RuTiSrBaO$_{6}$ (space group P4mm, #99), (110) in-plane biaxial strain of -0.75% by DFT (PBE) => strain perpendicular to the (110) plane 0.514 %
NbTa$_{2}$K$_{3}$O$_{9}$ (space group P4/mmm, #123), (110) in-plane biaxial strain of -1% by DFT (PBEsol) => strain perpendicular to the (110) plane 0.671 %
CuBiSeO (space group P4/nmm, #129), (110) in-plane biaxial strain of -3% by DFT (PBEsol) => strain perpendicular to the (110) plane 2.856 %
Al$_{2}$YInN$_{4}$ (space group P$\bar{4}$2m, #111), (110) in-plane biaxial strain of +1% by DFT (PBE) => strain perpendicular to the (110) plane -0.697 %